crystal & case & functional & remark & transition-state Bader charge q of the reacting germanium atom [e] & transition-state Bader charge q of the reacting oxygen atom [e] \\
\hline
bare (110)-oriented rutile GeO$_{2}$ surface & etch step Br2(g) → Br (on 1 Ge) + Br (on 1 O) (Br2 breaking its Br-Br bond), simulation cell of 1.07 nm² & r²SCAN+rVV10 & may be too low, as electrons may enter the slab's coarsely sampled conduction band; sensitive to the slab's thickness; charges from the smooth valence density & 2.34 & -1.03 \\